First-principles data

## Σ5(310) GB in Cu
LDA (SIESTA, unrelaxed, basis: double-ζ polarised, transmission mesh ang: 130) results
specific resistance: 0.1519 fΩ m²

## oxygen on +4%-strained Ru_ML/Os/Pd(111)
BEEF-vdW (VASP) results
O adsorption energy at 1/4 ML: -2.97 eV
O adsorption energy from 1/4 to 1/2 ML: -2.29 eV
O adsorption energy from 1/2 to 1 ML: -1.86 eV

## Si migration along the Si⁰-Si²⁺-O path at the Si(110)/SiO2 interface (model D, entry 40, Si-Si bond length 2.34 Å, Si-O-Si bond angle 140°)
PET-MAD (a learned potential) results
energy change in the hop: 0.200 eV
migration barrier: 0.978 eV

## Si⁰–Si²⁺–O hop of oxygen in model A of the interface between (001) silicon and SiO2 (entry path 30, Si–Si bond length 2.39 Å, Si–O–Si bond angle 141°)
r2SCAN (VASP, relaxed, arrangements: 3, test path: True) results
energy change in the hop: 5.36 eV
migration barrier: 5.50 eV

## As for Ge in the film (site 2, with 4 Ti, 1 Ge and 1 Si as neighbours) at a contact of amorphous Ti0.62(Si,Ge)0.38 on Si0.5Ge0.5, sample 2
HSE06 + SOC results
segregation energy from the bulk: -1.51 eV
shift of the electron barrier: -0.0823 eV

## (H3C)3Si-OCF3 fragmentation with release of COF2
OrbMol (a learned potential, on PBE0 structures) results
barrier: 1.518 eV
reaction energy: 0.031 eV

## Mo Σ5(310) GB with C inserted into cavity 1
LDA (SIESTA, unrelaxed, basis: double-ζ polarised, transmission mesh ang: 130) results
specific resistance: 1.171 fΩ m²

## phosphorus dopant replacing germanium at film site 7, next to 4 Ti and 1 Ge atoms, in sample 2 of an amorphous Ti0.50Ge0.50 contact to germanium
PET-MAD (a learned potential, unrelaxed) results
segregation energy from the bulk: -1.21 eV

## Σ7 (123) boundary in iridium with sulfur replacing the host atom at its smallest-volume site
PET-MAD (a learned potential) results
segregation energy per defect: -0.138 eV
excess volume: 0.894 Å

## a Σ11(332) grain boundary in Mo with O for its roomy atom and S for its tight atom
r²SCAN results
segregation energy per defect: -1.68 eV
excess volume: 1.41 Å
specific resistance: 1.391 fΩ m²

## As for Si in plane 3 (site 1, with 4 Si as neighbours) at a contact of amorphous Ti0.33Si0.67 on Si, sample 1
PET-MAD (a learned potential, unrelaxed) results
segregation energy from the bulk: -0.175 eV

## boron dopant occupying silicon site 3 (surrounded by 4 Si) in atomic plane 3 of wide sample 6 of an amorphous Ti0.50(Si,Ge)0.50 contact to Si0.5Ge0.5
a tunnelling model on HSE06 + SOC results
log10 of the contact resistivity in Ω cm²: -9.19

## P hopping along Si³⁺-O-Si⁴⁺ at a Si(001)/SiO2 interface, model B (across 4: Si-O-Si 134°) at -1.2% strain
PET-MAD (a learned potential) results
formation energy relative to the atom in crystalline Si: 4.37 eV
energy change in the hop: 0.273 eV

## a (21-30) grain boundary in Ru, second form, with its tight atom taken out
r²SCAN results
segregation energy per defect: -0.933 eV
boundary energy: 2.91 J/m²
excess volume: 0.587 Å
specific resistance: 1.360 fΩ m²

## oxygen on Fe(110) at -4.5% strain
the mean of r2SCAN and BEEF-vdW results
O adsorption energy at 1/4 ML: -3.28 eV
O adsorption energy from 1/4 to 1/2 ML: -1.79 eV
O adsorption energy from 1/2 to 1 ML: -0.97 eV
change in work function at 1/4 ML: 0.24 eV
energy of swapping the top two layers under oxygen: 0.00 eV/atom

## S for Si in plane 1 (site 3, with 1 Ti, 2 Ge and 2 Si as neighbours) at a contact of amorphous Ti0.50(Si,Ge)0.50 on Si0.5Ge0.5, sample 5
PET-MAD (a learned potential, unrelaxed) results
segregation energy from the bulk: -0.909 eV

## Al hopping along O-Si⁴⁺-O at a Si(110)/SiO2 interface, model E (around 25: Si-O-Si 157° and 138°) at +1.5% strain with charge +1
r2SCAN (CP2K, relaxed) results
formation energy relative to the atom in crystalline Si and a host with the same charge: 1.18 eV
energy change in the hop: -0.169 eV

## oxygen on W(110) at +5% strain
HSE06 (our DFT code) results
O adsorption energy at 1/4 ML: -4.20 eV
change in work function at 1/4 ML: -0.05 eV

## σ-bond insertion of GaH into H3Si–Cl
ωB97M-V (Psi4) results
binding energy of the complex: 16.12 kJ/mol
insertion barrier: 51.04 kJ/mol
reaction energy: -100.74 kJ/mol

## substitutional gallium impurity at the a-Ni0.50(Si,Ge)0.50-on-Si0.5Ge0.5 contact (sample 1, atomic plane 3, Si site 1, first shell of 2 Ge and 2 Si)
r²SCAN results
volume added by the dopant: 0.723 Å³
energy left once the dopant is taken out: -0.0016 eV
volume change left once the dopant is taken out, in size: 0.71 Å³

## N diffusion hop along (CH2)_O–Si⁴⁺–(CH2)_O in Si(110)/SiO2 interface model A at a strain of -1.2% (around site 42, ∠Si–O–Si = 164° and 121°)
PET-MAD (a learned potential) results
energy change in the hop: -0.931 eV
migration barrier: 2.89 eV

## Ru (10-11) GB in a 3× supercell with C at both interstitial site 2 and the large-volume substitutional site
PET-MAD (a learned potential) results
segregation energy per defect: 0.0592 eV
boundary energy: 0.446 J/m²
excess volume: 0.444 Å

## S-decorated Ru (10-15) grain boundary (interstitial sites 1 and 2 occupied)
PET-MAD (a learned potential) results
segregation energy per defect: -1.13 eV
boundary energy: 0.58 J/m²
excess volume: 0.787 Å

## a Σ13(320) grain boundary in Mo
r2SCAN (our DFT code, on a learned potential's structure) results
specific resistance: 0.7184 fΩ m²

## O/Zr(0001) after exposure to 1 L of O2 at 300 K
the mean of r2SCAN and BEEF-vdW results
adsorption energy of the last O atoms: -6.04 eV
mean O adsorption energy: -6.02 eV

## Sb for Si in plane 5 (site 8, with 4 Si as neighbours) at a contact of amorphous Ti0.50Si0.50 on Si, wide sample 1
r2SCAN (VASP, relaxed) results
segregation energy from the bulk: -0.264 eV
shift of the electron barrier: -0.324 eV
volume added by the dopant: 3.48 Å³

## silicon contacted by amorphous Ti0.33Si0.67 (sample 3) with In in place of Si at site 1 of plane 2 (4 neighboring Si atoms)
a tunnelling model on r2SCAN (VASP, relaxed, spin orbit: False) results
log10 of the contact resistivity in Ω cm²: -9.13

## substitutional B on Si site 1 (2 Ti and 4 Si neighbors) in layer 2 of the a-Ti0.50Si0.50/Si interface (sample 9)
r2SCAN (VASP, relaxed) results
segregation energy from the bulk: -1.06 eV
shift of the electron barrier: 0.0713 eV
volume added by the dopant: -14.0 Å³

## O hopping along Si³⁺-Ge(for Si³⁺)-O in amorphous SiO2 with an oxygen vacancy (entry 6: Si-Si 2.32 Å, Si-O-Si 155°) at -1.0% strain
PET-MAD (a learned potential) results
energy change in the hop: 5.22 eV
migration barrier: 6.74 eV

## oxygen on Ni(111)
HSE06 (our DFT code) results
O adsorption energy at 1/4 ML: -2.23 eV
O adsorption energy from 1/4 to 1/2 ML: -0.698 eV
O adsorption energy from 1/2 to 1 ML: 0.938 eV
change in work function at 1/4 ML: 1.42 eV

## σ-bond insertion of AlBr into H3Si–Cl
CCSD(T) (PySCF, jul-cc-pV(D+d)Z) results
binding energy of the complex: 10.34 kJ/mol
insertion barrier: 86.87 kJ/mol
reaction energy: -118.87 kJ/mol

## O_ads on Ir(111) covered with one monolayer of Rh and then dosed with 1000 L of O2 at 250 K
the mean of r2SCAN and BEEF-vdW results
adsorption energy of the last O atoms: -1.51 eV
mean O adsorption energy: -1.73 eV